Simulation summary

adsorption layer of SiCl on the (10-11) facet of hexagonal MoSi2 with silicon termination, simulation cell of 1.07 nm² in the surface plane by rev-vdW-DF2 => work function at a coverage of 0.9 per nm² 5.13 eV, mean net charge per adsorbate from Bader analysis, coverage 0.9 per nm² -0.11 e, work function at a coverage of 1.9 per nm² 5.20 eV, mean net charge per adsorbate from Bader analysis, coverage 1.9 per nm² -0.12 e, work function at a coverage of 2.8 per nm² 5.28 eV, mean net charge per adsorbate from Bader analysis, coverage 2.8 per nm² -0.11 e
F adsorbed on clean Mo(110), coverage 7.2 nm⁻², lateral cell area of 0.84 nm² by RPBE//r2SCAN+rVV10 (remark: r2SCAN+rVV10 missed its lab check on level shifts) => WF 4.66 eV, modification-induced work function change, ΔΦ 0.27 eV
C5H5 adsorbed on Ru(10-11), simulation cell of 1.59 nm² in the surface plane by rev-vdW-DF2 (remark: a forced packing, past saturation) => work function at a coverage of 4.4 per nm² 4.26 eV, mean net charge per adsorbate from Bader analysis, coverage 4.4 per nm² -0.48 e
CuAl2 in I4/mcm, free-standing 0.8 nm thick (100) film, 8 atomic layers, both faces Al-terminated and cut 1.09 Å above the next Al layer by PBEsol on rescaled r2SCAN geometries (remark: this method missed its lab check on elements' work functions) => work function Φ 4.35 eV
cubic Ir (iridium) in #225, isolated 0.96 nm thick (100) slab, number of atomic layers N = 5 by PBEsol on rescaled r2SCAN geometries (remark: this method missed its lab check on elements' work functions) => work function Φ 5.72 eV
I adsorbed on clean Al(110), coverage 6.7 nm⁻², lateral cell area of 0.90 nm² by rev-vdW-DF2//r2SCAN+rVV10 (remark: r2SCAN+rVV10 missed its lab check on level shifts) => WF 4.90 eV, modification-induced work function change, ΔΦ 0.64 eV
disordered RuO2 layer on Ru(0001), with 3.8 OH per nm² (a model of ruthenium's native oxide), full inhibitor layer of acetylacetone (enol) (bound by Hacac + OH* → C5H7O2* + H2O), 1.57 nm² cell, 2.5 molecules per nm² by r2SCAN+rVV10 (remark: one patch of a glass that a learned potential made; sensitive to the site) => electron work function 3.94 eV
S adsorbed on clean Cu(110), coverage 5.6 nm⁻², lateral cell area of 0.72 nm² by rev-vdW-DF2//r2SCAN+rVV10 (remark: r2SCAN+rVV10 missed its lab check on level shifts) => WF 5.25 eV, modification-induced work function change, ΔΦ 0.52 eV
cubic NiAl (nickel monoaluminide) in #221, isolated 1.82 nm thick (110) slab, slab of 9 atomic layers, ordered H adlayer (8.6 atoms/nm²) on the top surface by r²SCAN (remark: this method missed its lab check on elements' work functions) => WF (avg. of top and bottom faces) 4.60 eV
an adlayer of CHC on Al/Co-terminated CoAl(110), 0.91 nm² cell by rev-vdW-DF2 => work function at a coverage of 1.1 per nm² 4.88 eV, mean net charge per adsorbate from Bader analysis, coverage 1.1 per nm² -1.48 e, work function at a coverage of 4.4 per nm² 4.61 eV, mean net charge per adsorbate from Bader analysis, coverage 4.4 per nm² -1.47 e, work function at a coverage of 5.5 per nm² 4.26 eV, mean net charge per adsorbate from Bader analysis, coverage 5.5 per nm² -1.35 e
adlayer of chd on Al-terminated RuAl(100), 1.07 nm² cell, chd: 1,3-cyclohexadiene by rev-vdW-DF2 (remark: at best metastable in rev-vdW-DF2; a forced packing, past saturation) => work function at a coverage of 4.7 per nm² 4.55 eV, mean net charge per adsorbate from Bader analysis, coverage 4.7 per nm² -1.48 e
coherent epitaxial Pd film on Os(0001), 1 atomic layer by r2SCAN+rVV10 => WF 4.97 eV, shortest bond from the contact layer to a substrate Os atom 2.74 Å, Bader charge per atom in the first layer -0.12 e, absolute value of the Hirshfeld-projected spin moment per atom, top layer 0.00 μ_B, d-band center of the topmost atomic layer (EF = 0) -2.33 eV
(110) facet of IrAl, Al/Ir-terminated, with adsorbed Al(CH3), simulation cell of 1.02 nm² in the surface plane by rev-vdW-DF2 => work function at a coverage of 8.8 per nm² 3.71 eV, mean net charge per adsorbate from Bader analysis, coverage 8.8 per nm² 0.96 e, work function at a coverage of 9.8 per nm² 4.02 eV
adlayer of iPr-amd on Ni(111), 1.32 nm² cell, iPr-amd: N,N'-diisopropylacetamidinate by rev-vdW-DF2 => work function at a coverage of 0.8 per nm² 4.08 eV, mean net charge per adsorbate from Bader analysis, coverage 0.8 per nm² -0.36 e, work function at a coverage of 1.5 per nm² 3.69 eV, mean net charge per adsorbate from Bader analysis, coverage 1.5 per nm² -0.42 e, work function at a coverage of 2.3 per nm² 3.36 eV, mean net charge per adsorbate from Bader analysis, coverage 2.3 per nm² -0.52 e
pseudomorphic Rh on the bare W-face of WC(0001), θ = 3 ML by r2SCAN+rVV10 => WF 4.81 eV, shortest bond from the contact layer to a substrate W atom 2.66 Å, Bader charge per atom in the first layer -0.38 e, absolute value of the Hirshfeld-projected spin moment per atom, top layer 1.47 μ_B, d-band center of the topmost atomic layer (EF = 0) -1.68 eV
cubic TiN (titanium nitride) in #225, unsupported Ø 0.49 nm nanowire with [110] axial orientation, made, wire stoichiometry Ti3N3, 6 atoms in the 1D unit cell by r²SCAN (remark: this method missed its lab check on elements' work functions; magnetic here, unlike the bulk, perhaps spuriously) => work function Φ 3.60 eV
Rh in Fm-3m, free-standing 0.67 nm thick (110) film, 5 atomic layers, with 9.8 O atoms/nm² adsorbed in an ordered layer on the top face by r²SCAN (remark: this method missed its lab check on elements' work functions; magnetic here, unlike the bulk, perhaps spuriously) => WF (avg. of top and bottom faces) 4.74 eV
CH* on Ni-terminated δ-Ni2Si(100) (b < a < c), simulation cell of 1.05 nm² in the surface plane by rev-vdW-DF2 => work function at a coverage of 1.0 per nm² 4.85 eV, mean net charge per adsorbate from Bader analysis, coverage 1.0 per nm² -1.05 e, work function at a coverage of 3.8 per nm² 4.51 eV, mean net charge per adsorbate from Bader analysis, coverage 3.8 per nm² -1.05 e, work function at a coverage of 5.7 per nm² 4.39 eV, mean net charge per adsorbate from Bader analysis, coverage 5.7 per nm² -1.11 e
NO adsorbate layer on the N termination of ε-TaN(10-11), simulation cell of 1.12 nm² in the surface plane by rev-vdW-DF2 (remark: the surface itself rearranges) => work function at a coverage of 5.4 per nm² 6.11 eV, mean net charge per adsorbate from Bader analysis, coverage 5.4 per nm² -1.41 e
γ-TiAl(110) (Al termination) with a CO adlayer, simulation cell of 1.37 nm² in the surface plane by rev-vdW-DF2 => work function at a coverage of 17.5 per nm² 5.09 eV, mean net charge per adsorbate from Bader analysis, coverage 17.5 per nm² -0.69 e
initially bare CoSi2(111), ending in a Si-Co-Si trilayer, after adsorbing 0.9 F per nm², lateral cell area of 1.10 nm² by r2SCAN+rVV10 => WF 5.46 eV, modification-induced work function change, ΔΦ 0.13 eV
cubic W (tungsten) in #229, isolated 4.04 nm thick (110) slab, number of atomic layers N = 18 by r²SCAN (remark: this method missed its lab check on elements' work functions) => work function Φ 4.86 eV
an adlayer of CH on Si-terminated C54-TiSi2(111), 1.36 nm² cell by rev-vdW-DF2 => work function at a coverage of 0.7 per nm² 4.61 eV, mean net charge per adsorbate from Bader analysis, coverage 0.7 per nm² -1.78 e, work function at a coverage of 2.2 per nm² 4.50 eV, mean net charge per adsorbate from Bader analysis, coverage 2.2 per nm² -1.81 e, work function at a coverage of 4.4 per nm² 4.36 eV, mean net charge per adsorbate from Bader analysis, coverage 4.4 per nm² -1.82 e